Calculated properties

transition-state theory on r²SCAN+rVV10 run on a-HfO2 slab with 6.7 surface OH per nm², reaction O-H* + HfCl4 → O-HfCl3* + HCl at a full inhibitor layer of 1,2,4-triazole (bound by triazole + OH* → C2H2N3* + H2O; 4.2 per nm²), less one molecule per cell,, 1.19 nm² cell, gas at 10 Pa (remark: not checked against measurements; an unconfirmed saddle; one patch of a glass that a learned potential made; other bonds change too; with estimated vibrations) finished: log10 of the site-normalized net reaction rate in s⁻¹ at 150 °C, with competing channels neglected = -1.2, log10 of the site-normalized net reaction rate in s⁻¹ at 250 °C, with competing channels neglected = 1.2, log10 of the site-normalized net reaction rate in s⁻¹ at 350 °C, with competing channels neglected = 1.1
transition-state theory on r²SCAN+rVV10 run on bare ruthenium(0001), reaction C6H9* + H2O → BuCCH + OH* at a full inhibitor layer of 1-hexyne (bound by BuCCH → C6H9* + ½ H2; 6.3 per nm²), 1.57 nm² cell, gas at 10 Pa (remark: this method missed its lab check on layers' densities and losses; a higher saddle may lie on the way; a lower path may exist) finished: Arrhenius activation energy Ea with the adsorbed state as initial state, T = 250 °C = 1.26 eV, log10(A / s⁻¹) for the reaction from the adsorbed state at 250 °C = 9.6, log10 of the rate constant from the adsorbed state in s⁻¹ at 250 °C = -2.5, log10 γ (γ = reaction probability per collision) at 250 °C = -18.4
transition-state theory on optB88-vdW//r²SCAN+rVV10 run on bare tungsten(110), reaction AlMe2(OiPr) → AlMe(OiPr)* + Me* (AlMe2(OiPr) = isopropoxodimethylaluminium) at a full inhibitor layer of aniline (bound by aniline → C6H6N* + ½ H2; 2.7 per nm²), 1.48 nm² cell, gas at 10 Pa (remark: not checked against measurements; an unconfirmed saddle; the inhibitors move aside, over an unknown barrier; the product can fall back, so it assumes a further step that takes 1 s; the top may be a constrained point on the way into the layer; with estimated vibrations) finished: log10 of the site-normalized net reaction rate in s⁻¹ at 150 °C, with competing channels neglected = -12.2, log10 of the site-normalized net reaction rate in s⁻¹ at 250 °C, with competing channels neglected = -12.6, log10 of the site-normalized net reaction rate in s⁻¹ at 350 °C, with competing channels neglected = -13.1
rev-vdW-DF2//r²SCAN+rVV10 run on bare TiN(100), reaction [C6H5S]* + MoCl5 → Cl* + [C6H5S]MoCl4* at a full inhibitor layer of benzenethiol (bound by PhSH → C6H5S* + ½ H2; 2.8 per nm²), 1.78 nm² cell (remark: not checked against measurements; in the adsorbed product the ligand only bridges to the surface) finished: reaction energy to the adsorbed products, relative to the separated reactants = -2.30 eV
transition-state theory on HSE06-D3(BJ)//r²SCAN+rVV10 run on amorphous SiO2 with 4.1 OH per nm², reaction O-[C3H9Si]* + GaMe3 → O-GaMe2* + [C3H9Si]Me (GaMe3 = trimethylgallium) at a full inhibitor layer of (dimethylamino)trimethylsilane (bound by SiMe3(NMe2) + H* → SiC3H9* + C2H7N; 2.8 per nm²), 1.45 nm² cell, gas at 10 Pa (remark: not checked against measurements; one patch of a glass that a learned potential made; the slab has a lower form; with estimated vibrations) finished: log10 of the rate constant from the adsorbed state in s⁻¹ at 250 °C = -12.7
transition-state theory on r²SCAN+rVV10 run on bare copper(110), reaction MoCl5 → MoCl4* + Cl* at a full inhibitor layer of butanethiol (bound by BuSH → C4H9S* + ½ H2; 5.6 per nm²), less one molecule per cell,, 1.08 nm² cell, gas at 10 Pa (remark: not checked against measurements; from a constrained structure, not a true saddle; the adsorbed precursor is ionized, so this holds only at about one per cell; the inhibitors move aside, over an unknown barrier; the top may be a constrained point on the way into the layer; with estimated vibrations) finished: Arrhenius activation energy Ea with the adsorbed state as initial state, T = 400 °C = 0.21 eV, log10(A / s⁻¹) for the reaction from the adsorbed state at 400 °C = 12.2, log10 of the rate constant from the adsorbed state in s⁻¹ at 400 °C = 10.6